[G0W0@r2SCAN] Mo2GaC MAX phase [P63/mmc]: τ_e at 2 eV (G₀W₀) = 3.8 fs, mean free path for inelastic scattering of 2 eV electrons at the G0W0 level = 1.6 nm, mean free path for inelastic scattering of 5 eV electrons at the G0W0 level = 0.8 nm, hot-hole lifetime at 2 eV (G0W0) = 6.2 fs, hole IMFP at 2 eV (G0W0) = 1.9 nm